Computed values

1. Sr4La5C18 (P4/mmm): r2SCAN meta-GGA smallest principal value of the plasma frequency tensor 3.00 eV, ωp (maximum over directions) 4.58 eV, ωp (E ∥ a) 3.00 eV, ωp,b 3.00 eV, plasma energy along the c direction 4.58 eV, root mean square Fermi velocity 5.77 10⁵ m/s